hydroxylated (1̄11) surface of monoclinic HfO₂ with terminal and bridging OH coverages of 2.3 and 2.3 nm⁻², respectively, reaction O-H* + Ru(EtCp)2 → O-Ru(EtCp)* + EtCpH (Ru(EtCp)2 = bis(ethylcyclopentadienyl)ruthenium) at a full inhibitor layer of (dimethylamino)trimethylsilane (bound by SiMe3(NMe2) + H* → SiC3H9* + C2H7N; 3.1 per nm²), less one molecule per cell,, supercell area of 1.31 nm² by optB88-vdW//r2SCAN+rVV10 (remark: not checked against measurements; the reference layer relaxed to a lower form) => ΔE‡ relative to the separated reactants 1.32 eV, ΔE‡ (from the adsorbed state) 2.15 eV, transition-state energy difference between the inhibited and uninhibited surfaces (inhibited − uninhibited, each at its best site) 0.58 eV, E(adsorbed products) − E(separated reactants) 1.34 eV, reaction energy to the fully separated products, referenced to the separated reactants 1.85 eV
bare W(110) slab, reaction [C7H5O2]* + HfCl4 → Cl* + [C7H5O2]HfCl3* at a full inhibitor layer of benzoic acid (bound by PhCOOH → C7H5O2* + ½ H2; 2.0 per nm²), supercell area of 1.48 nm² by optB88-vdW//r2SCAN+rVV10 (remark: not checked against measurements; a higher saddle may lie on the way; from a constrained structure, not a true saddle; the constraint may raise the top) => ΔE‡ relative to the separated reactants -0.36 eV, ΔE‡ (from the adsorbed state) 0.56 eV